DFT results

[WC] Pd5Ag7 (C2/m), (100) surface, 6.4 Å film: work function = 4.9 eV
[DFT-PBEsol] CrNi3Pt (C2/m), (100) surface plane, 6.3 Å film: work function = 4.6 eV
[DFT-PBEsol] Sc2InN3 (C2/c), (010) surface, 4.8 Å film: work function = 4.3 eV
[DFT (LDA)] Mn2FeGa (Fm-3m), (110) surface, 6.1 Å film: work function = 4.4 eV
[DFT-PBEsol] La3P2S (P-3m1), (11-20) surface plane, 8.4 Å film: work function = 2.9 eV
[DFT-HSE06] CaCoRuSi2 (I-4m2), (100) surface plane, 8.0 Å film: work function = 4.2 eV
[TM] ScHf2Si2 (P4/mbm), (100) surface, 3.5 Å film: work function = 3.6 eV
[MS0] Mo2ReS4Se2 (Cm), 2D sheet, 1 layer: work function = 4.1 eV
[SOGGA] CuGePS (R3m), (11-20) surface plane, 5.6 Å film: work function = 5.2 eV
[DFT-PBEsol] PtSe4, Pt-site Ir in a sheet, 1 in 4: work function = 5.1 eV
[DFT-HSE06] Al2Au8Y (C2/m), (110) surface plane, 12.1 Å film: work function = 4.7 eV
[DFT-PBEsol] HfVO4 (P21/c), (001) surface, 14.6 Å film: work function = 5.1 eV
[WC] AgAuMgY, (110) thin film, about 7 Å thick, with Hg for the outermost Ag: work function = 3.6 eV
[r2SCAN+SOC] MgZrRhIn (F-43m), (110) surface, 7.0 Å film: work function = 3.9 eV
[DFT-r2SCAN] Cu2MnZn6 (C2/m), (010) surface plane, 3.8 Å film (remark: not the ground state): work function = 4.0 eV
[DFT-HSE06] PdSe2Zr6, (10-10) thin film, about 13 Å thick (on the ordered crystal's own axes): work function = 3.7 eV
[DFT-r2SCAN] Ta2Pt4Ni3 (C2/m), (001) surface, 7.5 Å film: work function = 4.9 eV
[DFT-PBEsol] Cu3Ni2Pt (R-3m), (0001) surface plane, 18.8 Å film: work function = 5.2 eV
[r2SCAN+SOC] Au2Ga2Sb (P63/mmc), (0001) surface, 6.4 Å film: work function = 4.3 eV
[DFT-r2SCAN] SrY4In5 (P4/mmm), (110) surface, 8.0 Å film: work function = 3.7 eV
[DFT-HSE06] In4La3Mg2 (C2/m), (010) surface plane, 9.9 Å film: work function = 3.4 eV
[HISS] V4Ni2P3 (Amm2), (010) surface, 15.7 Å film: work function = 4.2 eV
[DFT-PBEsol] AsBi2Te (R-3m), (10-10) surface plane, 5.2 Å film: work function = 3.9 eV
[r2SCAN+rVV10] Ru2NiAl3 (P4/mmm), (110) surface, 8.4 Å film: work function = 4.9 eV